DFT results

monoclinic hafnium(IV) oxide (P2$_{1}$/c), N$_{O}$, charge +2, spin 1/2, on the O site with 3 Hf at a mean 2.08 Å, about C1 symmetry / PBEsol on HSE06 geometries / net spin on all the Hf atoms 0.02 electrons / net spin on all the N atoms 0.70 electrons / net spin on all the O atoms 0.28 electrons